DFT results

formula	case	method	remark	result
CH<sub>2</sub>N(ads) → CH<sub>2</sub>(ads) + N(ads) on the Cu(111) surface	-	r²SCAN+rVV10//rev-vdW-DF2	the same calculation in rev-vdW-DF2 missed its lab check	intrinsic activation energy of the surface step, from the adsorbed reactant 2.26 eV
amorphous Si3N4 with 4.3 NH2 and 4.3 NH per nm²	reaction N-H* + Hf(OiPr)4 → N-Hf(OiPr)3* + iPrOH (Hf(OiPr)4 = tetraisopropoxohafnium) at a full inhibitor layer of acetic acid (bound by AcOH + NH2* → C2H3O2* + NH3; 4.3 per nm²), less one molecule per cell,, 1.16 nm² cell, gas at 10 Pa	transition-state theory on rev-vdW-DF2//r²SCAN+rVV10	not checked against measurements; crowded by its periodic images; its edge-sharing tetrahedra may be unusually reactive; one patch of a glass that a learned potential made; the slab has a lower form; with estimated vibrations	log₁₀ of the net reaction rate per surface site (s⁻¹) at 150 °C, side reactions ignored -7.0; log₁₀ of the net reaction rate per surface site (s⁻¹) at 250 °C, side reactions ignored -6.9; log₁₀ of the net reaction rate per surface site (s⁻¹) at 350 °C, side reactions ignored -6.8